{"compound": "polar orthorhombic (Pca21) Hf0.5Zr0.5O2 with uncompensated vacancies on 1.56% of the O sites", "system": "(111) film at +2% biaxial strain, one quasi-random Hf16Zr16O63 cell, single domain, axis 1 the long one and 3 along the polarization as counted from fluorite", "method": "DFT-PBEsol", "remark": "not checked against measurements", "elastic stiffness C44 [GPa]": 80, "elastic stiffness C55 [GPa]": 70, "elastic stiffness C66 [GPa]": 111}
{"compound": "polar orthorhombic (Pca21) ZrO2 with Y on 6.25% of the cation sites, compensating vacancies on 1.56% of the O sites and uncompensated vacancies on 1.56% of the O sites", "system": "stress-free, one quasi-random Zr30Y2O62 cell, single domain, axis 1 the long one and 3 along the polarization as counted from fluorite", "method": "DFT-r2SCAN", "remark": "not checked against measurements", "elastic stiffness C44 [GPa]": 78, "elastic stiffness C55 [GPa]": 70, "elastic stiffness C66 [GPa]": 102}
{"compound": "polar orthorhombic (Pca21) ZrO2 with Se on 1.56% of the anion sites", "system": "0 GPa, relaxed Zr32O63Se supercell, single domain, 1-axis on the long axis, 3-axis on the polarization vector as defined from cubic fluorite", "method": "DFT-r2SCAN", "remark": "not checked against measurements", "elastic stiffness C44 [GPa]": 80, "elastic stiffness C55 [GPa]": 80, "elastic stiffness C66 [GPa]": 115}
{"compound": "vacancy-compensated La-doped Pca2₁ HfO2, La on 6.25% of cation sites and vacancies on 1.56% of O sites", "system": "Hf30La2O63 SQS (one configuration), (001) film, in-plane strain +2% biaxial, single domain, long axis labelled 1, polarization axis labelled 3 with its sense taken from the fluorite parent", "method": "DFT-r2SCAN", "remark": "not checked against measurements", "elastic stiffness C44 [GPa]": 82, "elastic stiffness C55 [GPa]": 44, "elastic stiffness C66 [GPa]": 88}
{"compound": "Hf0.5Zr0.5O2 in space group Pca2₁ (No. 29)", "system": "Hf16Zr16O64 SQS (one configuration), (111) film, in-plane strain -2% biaxial, single domain, long axis labelled 1, polarization axis labelled 3 with its sense taken from the fluorite parent", "method": "r2SCAN+rVV10", "remark": "not checked against measurements", "elastic stiffness C44 [GPa]": 97, "elastic stiffness C55 [GPa]": 105, "elastic stiffness C66 [GPa]": 145}
{"compound": "polar orthorhombic (Pca21) HfO2 with Y on 12.5% of the cation sites, Si on 6.25% of the cation sites and compensating vacancies on 3.12% of the O sites", "system": "stress-free, one quasi-random Hf26Y4Si2O62 cell, single domain, axis 1 the long one and 3 along the polarization as counted from fluorite", "method": "DFT-r2SCAN", "remark": "not checked against measurements; the polar phase is strongly distorted", "elastic stiffness C44 [GPa]": 59, "elastic stiffness C55 [GPa]": 41, "elastic stiffness C66 [GPa]": 78}
{"compound": "Pca2₁ ZrO2 with 3.12% Al on cation sites and 1.56% F on anion sites", "system": "zero external stress, one Zr31AlO63F SQS supercell, one domain, index 1 for the long axis and 3 for the polar axis, pointing along P relative to fluorite", "method": "DFT-PBEsol", "remark": "not checked against measurements", "elastic stiffness C44 [GPa]": 79, "elastic stiffness C55 [GPa]": 78, "elastic stiffness C66 [GPa]": 112}
{"compound": "vacancy-compensated Y-doped Pca2₁ ZrO2, Y on 6.25% of cation sites and vacancies on 1.56% of O sites", "system": "zero external stress, one Zr30Y2O63 SQS supercell, one domain, index 1 for the long axis and 3 for the polar axis, pointing along P relative to fluorite", "method": "DFT-r2SCAN", "remark": "not checked against measurements", "elastic stiffness C44 [GPa]": 80, "elastic stiffness C55 [GPa]": 72, "elastic stiffness C66 [GPa]": 106}
{"compound": "polar orthorhombic Hf0.5Zr0.5O2 with Te substituting for 12.5% of the cations", "system": "zero external stress, one Hf14Zr14Te4O64 SQS supercell, one domain, index 1 for the long axis and 3 for the polar axis, pointing along P relative to fluorite", "method": "DFT-r2SCAN", "remark": "not checked against measurements", "elastic stiffness C44 [GPa]": 90, "elastic stiffness C55 [GPa]": 88, "elastic stiffness C66 [GPa]": 107}
{"compound": "polar o-phase (Pca21) Hf0.25Zr0.75O2 containing uncompensated O vacancies at a site concentration of 6.25%", "system": "zero external stress, one Zr24Hf8O60 SQS supercell, one domain, index 1 for the long axis and 3 for the polar axis, pointing along P relative to fluorite", "method": "DFT (LDA)", "remark": "not checked against measurements", "elastic stiffness C44 [GPa]": 85, "elastic stiffness C55 [GPa]": 94, "elastic stiffness C66 [GPa]": 130}
{"compound": "Pca2_1 HfO2:(Gd,Ti) with 12.5% Gd and 6.25% Ti on the cation sublattice and 3.12% charge-compensating V_O on the O sublattice", "system": "zero external stress, one Hf26Gd4Ti2O62 SQS supercell, one domain, index 1 for the long axis and 3 for the polar axis, pointing along P relative to fluorite", "method": "r2SCAN+rVV10", "remark": "not checked against measurements; the polar phase is strongly distorted", "elastic stiffness C44 [GPa]": 79, "elastic stiffness C55 [GPa]": 71, "elastic stiffness C66 [GPa]": 92}
{"compound": "Pca2_1 ZrO2:(Gd,Ti) with 6.25% Gd and 3.12% Ti on the cation sublattice and 1.56% charge-compensating V_O on the O sublattice", "system": "zero external stress, one Zr29Gd2TiO63 SQS supercell, one domain, index 1 for the long axis and 3 for the polar axis, pointing along P relative to fluorite", "method": "DFT-r2SCAN", "remark": "not checked against measurements", "elastic stiffness C44 [GPa]": 75, "elastic stiffness C55 [GPa]": 58, "elastic stiffness C66 [GPa]": 104}
{"compound": "polar orthorhombic (Pca21) HfO2 with Sr on 3.12% of the cation sites and compensating vacancies on 1.56% of the O sites", "system": "(111) film at -2% biaxial strain, one quasi-random Hf31SrO63 cell, single domain, axis 1 the long one and 3 along the polarization as counted from fluorite", "method": "DFT-PBEsol", "remark": "not checked against measurements", "elastic stiffness C44 [GPa]": 90, "elastic stiffness C55 [GPa]": 92, "elastic stiffness C66 [GPa]": 127}
{"compound": "polar orthorhombic (Pca21) HfO2 with Ba on 3.12% of the cation sites and compensating vacancies on 1.56% of the O sites", "system": "(111) film at -3% biaxial strain, one quasi-random Hf31BaO63 cell, single domain, axis 1 the long one and 3 along the polarization as counted from fluorite", "method": "DFT (LDA)", "remark": "not checked against measurements", "elastic stiffness C44 [GPa]": 96, "elastic stiffness C55 [GPa]": 106, "elastic stiffness C66 [GPa]": 139}
{"compound": "vacancy-compensated Al-doped Pca2₁ HfO2, Al on 6.25% of cation sites and vacancies on 1.56% of O sites", "system": "zero external stress, one Hf30Al2O63 SQS supercell, one domain, index 1 for the long axis and 3 for the polar axis, pointing along P relative to fluorite", "method": "DFT-HSE06", "remark": "not checked against measurements", "elastic stiffness C44 [GPa]": 80, "elastic stiffness C55 [GPa]": 59, "elastic stiffness C66 [GPa]": 103}
{"compound": "ZrO2 (polar orthorhombic, No. 29) doped with Ca and Mo on 3.12% and 3.12% of the cation sites respectively", "system": "zero external stress, one Zr30CaMoO64 SQS supercell, one domain, index 1 for the long axis and 3 for the polar axis, pointing along P relative to fluorite", "method": "DFT-PBEsol", "remark": "not checked against measurements", "elastic stiffness C44 [GPa]": 78, "elastic stiffness C55 [GPa]": 78, "elastic stiffness C66 [GPa]": 113}
{"compound": "vacancy-compensated Be-doped Pca2₁ Hf0.5Zr0.5O2, Be on 3.12% of cation sites and vacancies on 1.56% of O sites", "system": "Zr16Hf15BeO63 SQS (one configuration), (111) film, in-plane strain -2% biaxial, single domain, long axis labelled 1, polarization axis labelled 3 with its sense taken from the fluorite parent", "method": "DFT-r2SCAN", "remark": "not checked against measurements", "elastic stiffness C44 [GPa]": 87, "elastic stiffness C55 [GPa]": 79, "elastic stiffness C66 [GPa]": 118}
{"compound": "Pca2_1 Hf0.5Zr0.5O2:(Gd,Ge) with 12.5% Gd and 6.25% Ge on the cation sublattice and 3.12% charge-compensating V_O on the O sublattice", "system": "zero external stress, one Hf13Zr13Gd4Ge2O62 SQS supercell, one domain, index 1 for the long axis and 3 for the polar axis, pointing along P relative to fluorite", "method": "r2SCAN+rVV10", "remark": "not checked against measurements", "elastic stiffness C44 [GPa]": 64, "elastic stiffness C55 [GPa]": 56, "elastic stiffness C66 [GPa]": 91}
{"compound": "polar orthorhombic (Pca21) HfO2 with Cr on 12.5% of the cation sites and compensating vacancies on 3.12% of the O sites", "system": "stress-free, one quasi-random Hf28Cr4O62 cell, single domain, axis 1 the long one and 3 along the polarization as counted from fluorite", "method": "r2SCAN+rVV10", "remark": "not checked against measurements", "elastic stiffness C44 [GPa]": 83, "elastic stiffness C55 [GPa]": 76, "elastic stiffness C66 [GPa]": 110}
{"compound": "polar orthorhombic ZrO2 with Ti substituting for 18.8% of the cations", "system": "zero external stress, one Zr26Ti6O64 SQS supercell, one domain, index 1 for the long axis and 3 for the polar axis, pointing along P relative to fluorite", "method": "DFT-HSE06", "remark": "not checked against measurements", "elastic stiffness C44 [GPa]": 77, "elastic stiffness C55 [GPa]": 24, "elastic stiffness C66 [GPa]": 84}
{"compound": "polar orthorhombic ZrO2 with Si substituting for 3.12% of the cations", "system": "zero external stress, one Zr31SiO64 SQS supercell, one domain, index 1 for the long axis and 3 for the polar axis, pointing along P relative to fluorite", "method": "r2SCAN+rVV10", "remark": "not checked against measurements", "elastic stiffness C44 [GPa]": 78, "elastic stiffness C55 [GPa]": 72, "elastic stiffness C66 [GPa]": 110}
{"compound": "ZrO2 (polar orthorhombic, No. 29) doped with La and Nb on 12.5% and 12.5% of the cation sites respectively", "system": "zero external stress, one Zr24La4Nb4O64 SQS supercell, one domain, index 1 for the long axis and 3 for the polar axis, pointing along P relative to fluorite", "method": "DFT (LDA)", "remark": "not checked against measurements", "elastic stiffness C44 [GPa]": 65, "elastic stiffness C55 [GPa]": 55, "elastic stiffness C66 [GPa]": 92}
{"compound": "vacancy-compensated Sc-doped Pca2₁ HfO2, Sc on 6.25% of cation sites and vacancies on 1.56% of O sites", "system": "zero external stress, one Hf30Sc2O63 SQS supercell, one domain, index 1 for the long axis and 3 for the polar axis, pointing along P relative to fluorite", "method": "DFT-HSE06", "remark": "not checked against measurements", "elastic stiffness C44 [GPa]": 92, "elastic stiffness C55 [GPa]": 84, "elastic stiffness C66 [GPa]": 124}
{"compound": "polar o-phase ZrO2 (Pca2_1) doped with La on 6.25% of cation sites, with 1.56% of the O sites vacant for charge compensation and a further 1.56% vacant uncompensated", "system": "zero external stress, one Zr30La2O62 SQS supercell, one domain, index 1 for the long axis and 3 for the polar axis, pointing along P relative to fluorite", "method": "r2SCAN+rVV10", "remark": "not checked against measurements; the gap is narrow, which makes responses unsure", "elastic stiffness C44 [GPa]": 83, "elastic stiffness C55 [GPa]": 77, "elastic stiffness C66 [GPa]": 106}
{"compound": "Pca2₁ HfO2 with 6.25% Gd on cation sites and 3.12% F on anion sites", "system": "zero external stress, one Hf30Gd2O62F2 SQS supercell, one domain, index 1 for the long axis and 3 for the polar axis, pointing along P relative to fluorite", "method": "DFT (LDA)", "remark": "not checked against measurements", "elastic stiffness C44 [GPa]": 90, "elastic stiffness C55 [GPa]": 94, "elastic stiffness C66 [GPa]": 133}
{"compound": "vacancy-compensated Sr-doped Pca2₁ Hf0.25Zr0.75O2, Sr on 3.12% of cation sites and vacancies on 1.56% of O sites", "system": "zero external stress, one Zr24Hf7SrO63 SQS supercell, one domain, index 1 for the long axis and 3 for the polar axis, pointing along P relative to fluorite", "method": "DFT-r2SCAN", "remark": "not checked against measurements", "elastic stiffness C44 [GPa]": 84, "elastic stiffness C55 [GPa]": 77, "elastic stiffness C66 [GPa]": 111}
{"compound": "polar o-phase (Pca21) Hf0.75Zr0.25O2 containing uncompensated O vacancies at a site concentration of 1.56%", "system": "zero external stress, one Hf24Zr8O63 SQS supercell, one domain, index 1 for the long axis and 3 for the polar axis, pointing along P relative to fluorite", "method": "DFT-r2SCAN", "remark": "not checked against measurements", "elastic stiffness C44 [GPa]": 94, "elastic stiffness C55 [GPa]": 90, "elastic stiffness C66 [GPa]": 132}
{"compound": "vacancy-compensated Ni-doped Pca2₁ Hf0.5Zr0.5O2, Ni on 9.38% of cation sites and vacancies on 4.69% of O sites", "system": "zero external stress, one Zr15Hf14Ni3O61 SQS supercell, one domain, index 1 for the long axis and 3 for the polar axis, pointing along P relative to fluorite", "method": "DFT-HSE06", "remark": "not checked against measurements", "elastic stiffness C44 [GPa]": 65, "elastic stiffness C55 [GPa]": 65, "elastic stiffness C66 [GPa]": 81}
{"compound": "polar orthorhombic ZrO2 with Ge substituting for 6.25% of the cations", "system": "Zr30Ge2O64 SQS (one configuration), (001) film, in-plane strain +2% biaxial, single domain, long axis labelled 1, polarization axis labelled 3 with its sense taken from the fluorite parent", "method": "r2SCAN+rVV10", "remark": "not checked against measurements", "elastic stiffness C44 [GPa]": 74, "elastic stiffness C55 [GPa]": 32, "elastic stiffness C66 [GPa]": 71}
{"compound": "polar orthorhombic (Pca21) Hf0.5Zr0.5O2 with La on 3.12% of the cation sites, Gd on 3.12% of the cation sites and compensating vacancies on 1.56% of the O sites", "system": "stress-free, one quasi-random Hf15Zr15LaGdO63 cell, single domain, axis 1 the long one and 3 along the polarization as counted from fluorite", "method": "DFT-PBEsol", "remark": "not checked against measurements", "elastic stiffness C44 [GPa]": 81, "elastic stiffness C55 [GPa]": 79, "elastic stiffness C66 [GPa]": 112}
{"compound": "ZrO2 (polar orthorhombic, No. 29) doped with Y and Ta on 6.25% and 6.25% of the cation sites respectively", "system": "Zr28Y2Ta2O64 SQS (one configuration), (001) film, in-plane strain +2% biaxial, single domain, long axis labelled 1, polarization axis labelled 3 with its sense taken from the fluorite parent", "method": "DFT-PBEsol", "remark": "not checked against measurements", "elastic stiffness C44 [GPa]": 76, "elastic stiffness C55 [GPa]": 62, "elastic stiffness C66 [GPa]": 93}
{"compound": "polar orthorhombic (Pca21) ZrO2 with Mg on 3.12% of the cation sites and compensating vacancies on 1.56% of the O sites", "system": "(001) film at -2% biaxial strain, one quasi-random Zr31MgO63 cell, single domain, axis 1 the long one and 3 along the polarization as counted from fluorite", "method": "DFT-r2SCAN", "remark": "not checked against measurements", "elastic stiffness C44 [GPa]": 83, "elastic stiffness C55 [GPa]": 88, "elastic stiffness C66 [GPa]": 129}